DFT results

Formula & Space group & Case & Functional & Remark & Result \\
\hline
MnCoNi$_{2}$ & P4/mmm & Fe on the Co site, 25% Fe substitution & PBEsol & doubtful & change in volume per atom 0.726 % \\
SnSbTe$_{3}$ & P2$_{1}$/m & nanosheet, 1-layer & rVV10 & - & density of states within about 0.2 eV of the Fermi level 0.536 states/eV per atom \\